{"compound": "monoclinic hafnium oxide", "space_group": "P21/c", "system": "hydrogen–barium complex (H_i–Ba_Hf), charge -3, on the O site with 3 Hf at 2.04 to 2.14 Å, atom: Hf with 7 O at 1.96 to 2.33 Å and 1 H at 2.03 Å, 2.0 Å from the defect", "method": "r2SCAN", "net Bader charge on Hf in the ground state [e]": 2.56, "shift in the QTAIM atomic charge of Hf from its value in the defect-free crystal [e]": -0.09}
{"compound": "boron nitride (BN)", "space_group": "F-43m", "system": "hydrogen in an interstitial position (H_i), N↑ − N↓ equivalent to 1 μB at q = 0 and 0 μB at q = -1, higher-lying local minimum at q = 0", "method": "DD-r2SCAN", "remark": "such values missed their lab check", "vertical photoluminescence energy for electron capture at charge 0 [eV]": 1.22, "Franck-Condon photoionization energy for electron release from charge -1 [eV]": 4.42, "vertical optical emission energy, defect to valence band, charge -1 before capture [eV]": 2.26, "vertical photoionisation energy for hole release from charge state 0 [eV]": 5.45}
{"compound": "α-quartz SiO2", "space_group": "P3221", "system": "C on O's site next to interstitial Li, net spin 1 μB at charge +2 and 2 μB at charge +1, in a metastable form at charge +1", "method": "DD-r2SCAN", "remark": "one charge is never the lowest (negative U); the pair isn't bound at some charges; other motions may carry the capture; one vibration describes it poorly; the carrier changes its orbital on the way; such barriers missed their lab check, and real ones can be far lower", "nonradiative hole capture barrier in the Marcus approximation, charge state +1 before capture [eV]": 0.46}
{"compound": "lanthanum in place of an titanium atom in amorphous Ti35Al15N50", "system": "mean of the per-site values", "method": "r2SCAN", "remark": "not checked against measurements; a learned potential made the glass; only 1 site gave a value; sites were chosen for an easy hop of the host's atom", "impurity–vacancy binding energy with a neighboring V_Ti (positive values mean attraction) [eV]": 1.96, "E_m into a neighbouring V_Ti [eV]": 0.41}
{"compound": "HfSiO4", "space_group": "I41/amd", "system": "Mn on Hf's site, charge +2, spin 5/2, about Cs symmetry, nucleus: O with 1 Si at 1.72 Å and 1 Mn at 2.07 Å, 2.07 Å from the atom with the most spin", "method": "HSE06", "smallest-magnitude principal value of the ¹⁷O hyperfine tensor [MHz]": -8.65, "intermediate-magnitude principal value of the ¹⁷O hyperfine tensor [MHz]": -32.1, "¹⁷O A-tensor eigenvalue of largest magnitude [MHz]": -45.3, "core correction A_1c to the ¹⁷O Fermi-contact hyperfine coupling [MHz]": 17.2}
{"compound": "4H-silicon carbide", "system": "molybdenum in an interstitial position (Mo_i), 4H polytype, charge +2, spin 1, about Cs symmetry, nucleus: C with 4 Si at 1.86 to 2.07 Å and 1 Mo at 2.13 Å, 2.13 Å from the atom with the most spin", "method": "HSE06", "remark": "the ground state is unsure", "A_iso(¹³C) [MHz]": 2.17, "dipolar ¹³C hyperfine coupling constant T (A∥ = a_iso + 2T) [MHz]": -3.74, "net spin within the atom's Voronoi cell [electrons]": 0.177, "PAW-sphere s spin population of the atom [electrons]": 0.003, "integrated p spin density inside the atomic PAW sphere [electrons]": 0.084}
{"compound": "aqueous [Au(C2H8N2)2]³⁺", "system": "square planar, singlet, ligand bound by 4 amine N; ligand, in any protonation state: ethylenediamine", "method": "B3LYP-D4/C-PCM with no outer waters", "max. harmonic vib. freq. [1/cm]": 3498}
{"compound": "non-crystalline InGaZnO4", "system": "O atom (of a hydroxyl; neighbours In at 2.15 Å (which has 5 O), In at 2.20 Å (6 O); H at 0.983 Å; 0.98 Å from the defect) at an O vacancy holding two H (charge 0; as one H on metal and a hydroxyl; the missing O was bonded to 3 In; nearest metals In at 2.0 Å, In at 2.2 Å, In at 2.3 Å, Zn at 3.0 Å and In at 3.2 Å)", "method": "r2SCAN", "remark": "not checked against measurements; a learned potential made the glass; includes a lasting rearrangement of the glass; with the core hole its sign may differ", "initial-state contribution to the O 1s binding energy shift from the average over O atoms in the defect-free film [eV]": 0.43, "initial-state O 1s core-level shift (CLS) from the same atom's binding energy in the pristine structure [eV]": 0.63}
{"compound": "a regular Hf-O bond near the interface of orthorhombic Hf0.5Zr0.5O2(100) on amorphous Al2O3", "system": "0.0 Å into the amorphous Al2O3 from interface 1, total charge 0, reaction: among the atoms of Hf-O + H2O, a step that breaks Al-O, Al-O, Al-O and O-H and forms Zr-O, Hf-O, Al-O, Al-O, Al-O and O-H", "method": "HSE06", "remark": "one path at one site in one model; a more direct path may be much lower; more than one step, with one saddle converged; not checked against measurements", "forward energy barrier [eV]": 1.12, "reverse activation energy [eV]": 1.09}
{"compound": "a-In–Ga–Zn–O with cation ratio In:Ga:Zn = 1:1:4", "system": "O atom (bonded to 1 In, 1 Ga and 1 Zn at 1.81 to 2.13 Å), defect-free quenched configuration #5", "method": "LAK on r2SCAN geometries", "remark": "such values missed their lab check; a learned potential made the glass", "oxygen-17 quadrupolar coupling C_Q [MHz]": 4.50}
{"compound": "out-diffusion of oxygen at the stepped (10-15) surface of ruthenium", "system": "oxygen overlayer of 4.9 atoms/nm² (5 per cell), most loosely bound atom migrating from its most stable interstitial site in the top 2.15 Å to its most stable adsorption site, others left adsorbed", "method": "r2SCAN+rVV10 on rescaled rev-vdW-DF2 geometries", "remark": "not checked against measurements", "overall energy barrier without zero-point correction [eV]": 0.09}
{"compound": "the gas-phase dissociative ionization e⁻ + MnCp(CO)(SMe2) → MnCp(CO)⁺ + Me2S + 2 e⁻", "method": "PBE0-D3(BJ)//ωB97X-D3(BJ)", "remark": "not checked against measurements", "thermochemical threshold at 0 K [eV]": 6.85}
{"compound": "wurtzite AlN", "space_group": "P63mc", "system": "Li on Al's site next to Mg on Al's site, charge -1, spin 1, about Cs symmetry, nucleus: Al with 4 N at 1.84 to 1.90 Å, 3.87 Å from the atom with the most spin, mean of 2 alike", "method": "DD-PBE0 on HSE06 geometries", "remark": "the isotropic part lacks core polarization", "isotropic component of the aluminum-27 hyperfine interaction [MHz]": -13.2, "b(²⁷Al) = (A_∥ − A_iso)/2 [MHz]": 0.58}
{"compound": "H-covered Si(111) with one adatom bound to each topmost Si", "system": "etch step (*Si)3Si• + ClF3(g) → (*Si)3SiF + ClF2(g) (the dangling bond taking F from ClF3), periodic slab with a lateral area of 1.15 nm²", "method": "HSE06-D3(BJ)//r2SCAN+rVV10 with a CCSD(T) cluster correction", "remark": "not checked against measurements; a structure isn't fully relaxed; other bonds change too", "overall reaction energy (isolated reactants to isolated products) [eV]": -3.82}
{"compound": "gas-phase dissociation P(NH2)(OtBu)2 → P(OtBu)2 + NH2", "method": "PBE0-D3(BJ)//ωB97X-D3(BJ)", "remark": "not checked against measurements", "bond dissociation energy (BDE) at 0 K [eV]": 3.46}
{"compound": "the aqueous cleavage of the Si-H bond of Si(OH)3-H by NH2O⁻", "system": "3 further explicit waters, etchant at 1 mol/L, associative path", "method": "DLPNO-CCSD(T)/CBS//B3LYP-D4 plus ωB97M-V/SMD solvation", "remark": "this method missed its lab check; the change with temperature is unreliable", "log10 of the pseudo-first-order Eyring rate constant per bond in s⁻¹ at 80 °C and 1 mol/L etchant": 1.8}
{"compound": "antipolar Pbca-HfO2 with 12.5% of the host cations replaced by chromium and 3.12% of the oxygen sites left vacant to compensate", "system": "relaxed lattice parameters and positions (zero stress), one Hf28Cr4O62 SQS, no configurational averaging", "method": "r2SCAN+rVV10", "average effective coordination number of Cr": 5.7, "mean interatomic distance from Cr to its bonded neighbors [Å]": 2.027, "average effective coordination number of Hf": 6.6, "mean interatomic distance from Hf to its bonded neighbors [Å]": 2.122, "average effective coordination number of O": 3.4, "mean interatomic distance from O to its bonded neighbors [Å]": 2.111}
{"compound": "β-Si3N4(0001) with 6.0 NH2 and 6.0 NH per nm²", "system": "band of the Mo-N stretch of N bonded to two C and Mo (mixed with the skeletal bend at Mo bonded to four N; the higher in wavenumber of 2 such; one mode per cell) at the reacting site after the step N-H* + Mo(NtBu)2(NMe2)2 → N-Mo(NtBu)2(NMe2)* + HNMe2, 1.5 nm² cell", "method": "rev-vdW-DF2", "remark": "the product may have lower forms", "mean bond distance of the stretching bonds [Å]": 1.976}
{"compound": "rearranged form of fluorinated α-Al2O3(1-102), with terminal F and bridging F, after adsorbing 3.3 HF per nm²", "system": "lateral cell area of 1.22 nm²", "method": "r2SCAN+rVV10", "remark": "a rebuilt layer, which a real surface needn't reach", "HOMO level of the slab's upper half relative to vacuum [eV]": -9.13, "conduction band edge of the slab's upper half on the absolute (vacuum) scale [eV]": -2.54}
{"compound": "post-reaction complex of the gas-phase protolysis SiF2(NH2)2 + NH3 → SiF(NH2)3 + HF", "system": "total electron spin 0", "method": "ωB97X-D3(BJ)", "d(H–F) for the bond formed by the reaction [Å]": 0.97, "H–F Mayer BO (bond made in the reaction)": 0.85}
{"compound": "polar o-HfO2 with 6.25% of the cations replaced by Y and 1.56% of the O sites left vacant as compensation", "system": "(111) layer under equibiaxial strain of -1%, one Hf30Y2O63 special quasi-random cell, domain-wall-free switching with interchange of spacer and polar sublayers", "method": "r2SCAN+rVV10", "mean anion displacement relative to the cations [Å]": 0.554, "average dynamical charge per anion along the switching path [e]": -1.95}
{"compound": "hydroxylated monoclinic ZrO2(-111), with 4.5 bridging OH per nm²", "system": "recoil ejection of Zr from the surface, kick along the outward normal to the Zr atom, which has 6 Zr-O bonds to the surface and lies 2.05 Å below the highest atom, 1.33 nm² cell at 0 K", "method": "PBEsol on r2SCAN geometries", "remark": "not checked against measurements; the free atom's calculated spin isn't the real one's", "unrelaxed binding energy of Zr (cost of removal as a neutral atom, all atoms fixed) [eV]": 24.10}
{"compound": "a shorted capacitor of polar (Pca21) Hf0.5Zr0.5O2 (001) between RuAl(110) electrodes", "system": "8 cation planes thick, ordered alloy, CsCl-type RuAl strained to fit the film, abrupt single-domain model, polarization counted from cubic fluorite, with 1 O removed for each outermost cation at its top interface, polarized away from the top interface", "method": "RPBE on r2SCAN+rVV10 geometries", "remark": "the same calculation in HSE06 missed its lab check", "n-type Schottky barrier with polarisation pointing away from the interface [eV]": 1.32, "conduction-band offset from the electrode Fermi level (P toward the interface) [eV]": 1.60, "p-type SBH (polarization away from the interface) [eV]": 2.86, "hole Schottky barrier height with polarization pointing toward the interface [eV]": 2.58}
{"compound": "initially bare GaN(10-10), after replacing 3.0 N per nm² by 3 F each", "system": "removal of one surface atom as GaF3(g), 0.99 nm² cell", "method": "r2SCAN+rVV10", "remark": "not checked against measurements; an upper bound", "ΔE_removal at the most favorable site found, with any ligands drawn from the surface [eV]": 3.97}